DFT results

PET-OMat-S (machine-learned potential) gives BaNi2Cu3 [#191] a volume of 16.1 Å3/atom.

PBEsol gives MgY2Cu [#123] (remark: doubtful) an electrical resistivity at 300 K of 44.5 μΩ-cm.